Computed values

At the Boltzmann equation in r2SCAN+U level, CdCu<sub>2</sub>O<sub>4</sub> (I4<sub>1</sub>/a, no. 88) shows a relative contribution of phonon coherences to the lattice thermal conductivity at room temperature (BTE, r2SCAN+U) of 3.93 %, a r2SCAN+U Boltzmann-transport phonon thermal conductivity anisotropy factor (highest/lowest direction) at room temperature of 1.26, a lattice thermal conductivity along the least conductive direction at room temperature (BTE, r2SCAN+U) of 8.50 W/m-K, a r2SCAN+U BTE mode-averaged phonon linewidth normalized by frequency at room temperature of 1.48 % and a mean phonon thermal conductivity κ<sub>ph</sub> at room temperature calculated using r2SCAN with a Hubbard U correction of 9.20 W/m-K.
At the Boltzmann equation in r2SCAN+U level, FeNbO<sub>4</sub> (iron(III) niobate) (C2/m, no. 12) shows a relative contribution of phonon coherences to the lattice thermal conductivity at room temperature (BTE, r2SCAN+U) of 5.71 % and a r2SCAN+U BTE mode-averaged phonon linewidth normalized by frequency at room temperature of 2.30 %.
According to Boltzmann equation in r2SCAN+U, Ta<sub>4</sub>Cu<sub>2</sub>O<sub>11</sub> (C222<sub>1</sub>, no. 20) has a relative contribution of phonon coherences to the lattice thermal conductivity at room temperature (BTE, r2SCAN+U) of 48.00 %, a r2SCAN+U Boltzmann-transport phonon thermal conductivity anisotropy factor (highest/lowest direction) at room temperature of 1.61, a lattice thermal conductivity along the least conductive direction at room temperature (BTE, r2SCAN+U) of 1.25 W/m-K, a mean relative phonon linewidth at room temperature (r2SCAN+U) of 7.3 % and a mean phonon thermal conductivity κ<sub>ph</sub> at room temperature calculated using r2SCAN with a Hubbard U correction of 1.53 W/m-K.
At the Boltzmann equation in r2SCAN+U level, CoCrB<sub>2</sub>O<sub>6</sub> (P2/c, no. 13) shows a relative contribution of phonon coherences to the lattice thermal conductivity at room temperature (BTE, r2SCAN+U) of 1.22 % and a r2SCAN+U BTE mode-averaged phonon linewidth normalized by frequency at room temperature of 0.57 %.